First-principles data

compound & system & functional & remark & shortest edge of the pseudocubic cell [Å] & middle edge of the pseudocubic cell [Å] & longest edge of the pseudocubic cell [Å] \\
\hline
polar orthorhombic ZrO$_2$ (space group 29) with cation-site Zn at 3.12% and compensating O vacancies on 1.56% of the O sublattice & clamped to the polar phase's (001) plane at +2% biaxial strain, in its own lowest orientation, one quasi-random Zr31ZnO63 cell & r2SCAN & not checked against measurements & 5.017 & 5.171 & 5.386 \\
polar orthorhombic ZrO$_2$ (space group 29) with cation-site Er at 6.25% and compensating O vacancies on 1.56% of the O sublattice & clamped to the polar phase's (111) plane at 0% biaxial strain, in its own lowest orientation, one quasi-random Zr30Er2O63 cell & r2SCAN & not checked against measurements & 5.087 & 5.130 & 5.290 \\
tetragonal polymorph of HfO$_2$ (P42/nmc) with 6.25% of its cation sites taken by Ca and 6.25% by W & stress-free, one quasi-random Hf28Ca2W2O64 cell & HSE06 & not checked against measurements; the tetragonal cell is distorted, and is tetragonal only on average & 5.077 & 5.088 & 5.291 \\
nonpolar orthorhombic Pbcn polymorph of HfO$_2$ at cation fractions of 12.5% Sc and 6.25% Mo & stress-free, one quasi-random Hf26Sc4Mo2O64 cell & LDA & not checked against measurements & 4.857 & 5.134 & 5.644 \\
Ge-substituted Hf$_{0.75}$Zr$_{0.25}$O$_2$ (monoclinic, P21/c) with a Ge cation fraction of 3.12% & stress-free, one quasi-random Hf23Zr8GeO64 cell & PBEsol & not checked against measurements & 5.098 & 5.162 & 5.290 \\
Sc-doped antipolar orthorhombic Pbca HfO$_2$ with 12.5% Sc on the cation sites and 3.12% charge-compensating O vacancies on the O sites & clamped to the polar phase's (111) plane at 0% biaxial strain, in its own lowest orientation, one quasi-random Hf28Sc4O62 cell & PBEsol & not checked against measurements & 5.022 & 5.051 & 5.202 \\
t-Hf$_{0.5}$Zr$_{0.5}$O$_2$:Pr (P42/nmc) with 18.8% Pr on the cation sublattice and 4.69% charge-compensating V_O on the O sublattice & stress-free, one quasi-random Hf13Zr13Pr6O61 cell & LDA & not checked against measurements; the tetragonal cell is distorted, and is tetragonal only on average; nearer to cubic than to tetragonal & 5.120 & 5.123 & 5.127 \\
ZrO$_2$ + 3.12 at.% Mg + 3.12 at.% W (cation basis), orthorhombic Pbca, antipolar & stress-free, one quasi-random Zr30MgWO64 cell & LDA & not checked against measurements & 4.978 & 5.024 & 5.199 \\
non-polar orthorhombic (Pbcn) HfO2 with Y on 3.12% of the cation sites and H on 1.56% of the anion sites & stress-free, one quasi-random Hf31YO63H cell & PBEsol & not checked against measurements & 4.923 & 5.200 & 5.701 \\
Y-doped antipolar orthorhombic Pbca ZrO$_2$ with 12.5% Y on the cation sites and 3.12% charge-compensating O vacancies on the O sites & clamped to the polar phase's (001) plane at 0% biaxial strain, in its own lowest orientation, one quasi-random Zr28Y4O62 cell & PBEsol & not checked against measurements & 5.084 & 5.090 & 5.268 \\
monoclinic (P21/c) Hf0.5Zr0.5O2 with Sc on 3.12% of the cation sites and F on 1.56% of the anion sites & stress-free, one quasi-random Zr16Hf15ScO63F cell & LDA & not checked against measurements & 5.070 & 5.156 & 5.232 \\
polar orthorhombic (Pca21) HfO2 with Y on 6.25% of the cation sites and Ta on 6.25% of the cation sites & clamped to the polar phase's (001) plane at +2% biaxial strain, in its own lowest orientation, one quasi-random Hf28Y2Ta2O64 cell & LDA & not checked against measurements & 4.923 & 5.089 & 5.292 \\
Ba-doped antipolar orthorhombic Pbca Hf$_{0.75}$Zr$_{0.25}$O$_2$ with 3.12% Ba on the cation sites and 1.56% charge-compensating O vacancies on the O sites & stress-free, one quasi-random Hf23Zr8BaO63 cell & r2SCAN+rVV10 & not checked against measurements & 5.004 & 5.089 & 5.255 \\
tetragonal polymorph of HfO$_2$ (P42/nmc) with 6.25% of its cation sites taken by Y and 6.25% by P & stress-free, one quasi-random Hf28Y2P2O64 cell & LDA & not checked against measurements; the tetragonal cell is distorted, and is tetragonal only on average & 5.015 & 5.050 & 5.114 \\
Sc-doped antipolar orthorhombic Pbca Hf$_{0.5}$Zr$_{0.5}$O$_2$ with 12.5% Sc on the cation sites and 3.12% charge-compensating O vacancies on the O sites & clamped to the polar phase's (111) plane at 0% biaxial strain, in its own lowest orientation, one quasi-random Hf14Zr14Sc4O62 cell & PBEsol & not checked against measurements & 5.013 & 5.083 & 5.207 \\
polar orthorhombic Hf$_{0.5}$Zr$_{0.5}$O$_2$ (space group 29) with cation-site Mg at 3.12% and compensating O vacancies on 1.56% of the O sublattice & clamped to the polar phase's (001) plane at +3% biaxial strain, in its own lowest orientation, one quasi-random Zr16Hf15MgO63 cell & LDA & not checked against measurements & 4.898 & 5.145 & 5.343 \\